1. In6NSbP2As2 (Cm): r2SCAN mean distance from P to its 4 nearest neighbours 2.595 Å, mean distance from Sb to its 4 nearest neighbours 2.779 Å
2. InGa₂Al₃Sb₂P₄ (No. 1): r2SCAN mean distance from P to its 4 nearest neighbours 2.426 Å
3. InGa4P3NSb (Cm): r2SCAN mean distance from P to its 4 nearest neighbours 2.380 Å, mean distance from N to its 4 nearest neighbours 2.105 Å
4. Ga3AlP3As (Pm): r2SCAN mean distance from P to its 4 nearest neighbours 2.370 Å
5. CaZrAsPO8 (Cm): r2SCAN mean distance from P to its 4 nearest neighbours 1.540 Å, mean distance from As to its 4 nearest neighbours 1.692 Å
6. InGa₆PN₃Sb₃ (No. 8): r2SCAN mean distance from P to its 4 nearest neighbours 2.409 Å, mean distance from N to its 4 nearest neighbours 2.057 Å
7. Mo₂AsP₂ (No. 8): r2SCAN mean distance from P to its 4 nearest neighbours 2.449 Å, mean distance from As to its 4 nearest neighbours 2.534 Å
8. Ag6AsPSe8 (Pm): r2SCAN mean distance from P to its 4 nearest neighbours 2.236 Å, mean distance from As to its 4 nearest neighbours 2.356 Å